crystal  case  theory  remark  result
amorphous SiO2 with 4.1 OH per nm²  reaction O-H* + O-Sb(NMe2)2* → (O)2Sb(NMe2)* + HNMe2 (later ligand exchange; following O-H* + Sb(NMe2)3 → O-Sb(NMe2)2* + HNMe2; the grafted Sb is bonded to one O of the surface), 1.45 nm² cell  HSE06-D3(BJ)//r2SCAN+rVV10  not checked against measurements; one patch of a glass that a learned potential made  reaction energy to separated products at the most favorable site found 0.45 eV
the reaction CH3OH* → CH3O* + H* on Ir(111) precovered with 2.9 CH2CHCH2 per nm²  1.03 nm² cell  optB88-vdW//rev-vdW-DF2  not checked against measurements  Δ_rE for separately adsorbed species -0.01 eV
Si(100)-(2×1), with one H on each dimer atom  etch step F2(g) → F (on a further Si and a further Si) + F (on the site's neighbour Si), with the surface's Si-Si parted (the first reaction of F2 near the Si-Si dimer bond of (*Si)2(*SiH)SiH; biaxially strained by -2%), 1.14 nm² cell  rev-vdW-DF2//r2SCAN+rVV10  not checked against measurements  ΔE_rxn from isolated reactants to product -5.70 eV
the reaction C2H2* → CHC* + H* on Mo/Si-terminated tetragonal MoSi2(110)  -  r2SCAN+rVV10//rev-vdW-DF2  not checked against measurements  Δ_rE for separately adsorbed species 1.11 eV
β-Si3N4 (0001) slab with 6.0 surface NH2 and 6.0 surface NH per square nanometer  etch step (*N)2SiF2 + HCl(g) → (*N)SiClF2 + *NH (HCl breaking the Si-N back bond; once the site has reacted with 1 HF; the site also has a dative bond to *NH2), periodic surface cell, 1.50 nm² in area  rev-vdW-DF2//r2SCAN+rVV10  not checked against measurements  reaction energy referenced to the separated reactants 0.20 eV
Hacac* → acac* + H* on the Al/Ru-terminated RuAl(110) surface  Hacac: acetylacetone (enol), acac: acetylacetonate  r2SCAN+rVV10//rev-vdW-DF2  not checked against measurements; the slab's lower magnetic state isn't used  Δ_rE for separately adsorbed species -0.97 eV
the reaction BH3* → BH2* + H* on Ru(10-15) precovered with 11.8 B per nm²  1.35 nm² cell  RPBE//rev-vdW-DF2  not checked against measurements  Δ_rE for separately adsorbed species -0.13 eV
reaction Cu(hfac)* + H* → Cu* + Hhfac* on Al/Cu-terminated η2-CuAl(001) (axes b < c < a)  Hhfac: hexafluoroacetylacetone (enol), hfac: hexafluoroacetylacetonate  r2SCAN+rVV10//rev-vdW-DF2  this method puts whole depositions too far uphill  Δ_rE for separately adsorbed species 0.61 eV
diamond(111) with H on all top C atoms, one apiece  etch step (*C)3CH + I(g) → (*C)3C• + HI(g) (I• taking H), periodic surface cell, 0.88 nm² in area  HSE06-D3(BJ)//r2SCAN+rVV10  not checked against measurements; without the halogen atom's spin-orbit coupling  reaction energy from the separated reactants to the separated products 1.07 eV
CH3CCH2N(CH3)CH3(ads) → N(CH3)2(ads) + CH3CCH2(ads) on NiAl(100) with Al termination  -  rev-vdW-DF2  not checked against measurements  Δ_rE for separately adsorbed species -0.66 eV
decomposition of *HCOOH to *HCO and *OH on CO-modified Mo(110) (CO coverage 10.7 nm⁻²)  slab area 1.12 × 10⁻¹⁴ cm² per cell  RPBE//rev-vdW-DF2  not checked against measurements  Δ_rE for separately adsorbed species -0.24 eV
otherwise H-passivated Ge(001)-2×1 surface  reaction Br* + H* → HBr(g) (recombinative desorption) at facing atoms of two dimer rows (Ge-Br and Ge-H), slab model with a 2.56 nm² lateral cell  rev-vdW-DF2//r2SCAN+rVV10  not checked against measurements; its electronic state is in doubt  reaction energy ΔE_r to the isolated products 2.38 eV; reaction energy with products still adsorbed 2.09 eV; desorption energy of the volatile product 0.29 eV
3C-SiC(001)-2×1 with the rest of the surface covered by H  reaction CH3* + H* → CH2* + H2(g) (elimination from an adsorbed fragment; the group's H leaves with the other site's H) at the two atoms of one dimer (Si-CH3 and Si-H), slab model with a 1.52 nm² lateral cell  rev-vdW-DF2//r2SCAN+rVV10  not checked against measurements; a structure isn't fully relaxed; its electronic state is in doubt  reaction energy ΔE_r to the isolated products 3.34 eV; desorption energy of the volatile product 0.05 eV
transfer of one H atom from adsorbed cyclo[CH(SiH2)CHCHCHCH] to the surface, giving cyclo[CH(SiH)CHCHCHCH]*, on the silicon-terminated (110) facet of Mo5Si3  -  r2SCAN+rVV10//rev-vdW-DF2  not checked against measurements  Δ_rE for separately adsorbed species -0.11 eV
pristine (10-10) facet of hexagonal wurtzite ZnO  etch step *ZnBr + *O + HBr(g) → *ZnBr-Br + *O-H, where Br is shared with Zn (HBr splitting its H-Br bond; once the site has reacted with 1 HBr), simulation box with 1.34 nm² in-plane area  rev-vdW-DF2//r2SCAN+rVV10  not checked against measurements  ΔE_rxn from isolated reactants to product -2.00 eV
CHC(O)CHC(O)O* + O* -> CC(O)CHC(O)O* + OH* on Rh (100)  -  r2SCAN+rVV10//rev-vdW-DF2  not checked against measurements  Δ_rE for separately adsorbed species 0.00 eV